Simulation summary

metal-insulator-metal stack (monoclinic HfO₂(001), TaN(001) electrodes), Ta atom (bonded to 1 C at 1.95 Å and 4 N at 2.05 to 2.70 Å; bonded to the added C; 0.3 Å outside the electrode's outer plane) at C on O's site (2.2 Å into the monoclinic HfO2(001) from the electrode's outer plane) in a stack by r²SCAN ΔSCF (remark: atoms' shifts narrowly missed their lab check; one small model of the interface; the stack has a lower, rebuilt form) → core-level Ta 4f binding-energy shift (relative to the same atom without the defect) -0.48 eV
HfZrO4 in Pc, Al on Hf's site next to Ta on Hf's site, polar orthorhombic phase, Hf and Zr in alternate (001) planes, charge 0, atom: Ta with 7 O at 1.93 to 2.25 Å, part of the defect by HSE06 ΔSCF on r²SCAN geometries (remark: such values missed their lab check, which had only other elements; the frozen core may make Ta's shifts 10 to 20% too large) → core-level Ta 4f binding-energy shift (relative to Ta on Hf's site at charge +1) -0.38 eV
TaN(001)/a-SiO₂/TaN(001) stack with 4.0 extra O atoms per nm², Ta atom (bonded to 6 N at 1.78 to 2.54 Å; bonded to the added N; in the electrode's outer plane) at interstitial N (2.0 Å into the amorphous SiO2 from the electrode's outer plane) in a stack by r²SCAN ΔSCF (remark: atoms' shifts narrowly missed their lab check; one small model of the interface; atoms move off their sites) → core-level Ta 4f binding-energy shift (relative to the same atom without the defect) 0.38 eV